1. amorphous In-Ga-Zn-O (In:Ga:Zn = 3:2:1), O atom (bonded to 2 In and 1 Ga; 2.80 Å from the defect) at interstitial H (charge +1; as a hydroxyl; nearest metals In at 2.6 Å, In at 2.6 Å, Ga at 2.6 Å, Ga at 2.7 Å and In at 3.0 Å): LAK on r²SCAN geometries (remark: such values missed their lab check; a learned potential made the glass) C_Q (e²qQ/h) of ¹⁷O 4.88 MHz
2. amorphous In-Ga-Zn oxide (In:Ga:Zn = 2:1:3), O atom (bonded to 2 In and 2 Zn; 3.17 Å from the defect) at an O vacancy holding two H (charge 0; as two H on metals; the missing O was bonded to 3 In and 1 Zn; nearest metals In at 2.0 Å, In at 2.1 Å, Zn at 2.5 Å, In at 2.6 Å and Zn at 3.2 Å): HSE06 on r²SCAN geometries (remark: such values missed their lab check; a learned potential made the glass) C_Q (e²qQ/h) of ¹⁷O -3.52 MHz
3. amorphous In-Ga-Zn-O (In:Ga:Zn = 1:4:1), O atom (of a hydroxyl; neighbours Zn at 2.01 Å (which has 4 O), In at 2.16 Å (5 O); H at 0.966 Å; 0.97 Å from the defect) at interstitial H (charge -1; as a hydroxyl; nearest metals Zn at 2.7 Å, In at 2.7 Å, In at 3.1 Å, Zn at 3.2 Å and Ga at 3.3 Å): LAK on r²SCAN geometries (remark: such values missed their lab check; a learned potential made the glass; metals trap two of the electrons, and in HSE06 such forms are almost never as stable as charge +1) C_Q (e²qQ/h) of ¹⁷O -6.92 MHz, quadrupolar asymmetry 0.52
4. indium gallium oxide (amorphous, 2 In per 1 Ga), O atom (bonded to 1 In and 2 Ga; 2.89 Å from the defect) at interstitial H (charge -1; as H on metal; nearest metals Ga at 1.6 Å, In at 2.5 Å, In at 2.8 Å, In at 3.0 Å and Ga at 3.2 Å): r2SCAN (remark: such values missed their lab check; a learned potential made the glass; usually not the lowest form at this charge) C_Q (e²qQ/h) of ¹⁷O 5.30 MHz, quadrupolar asymmetry 0.13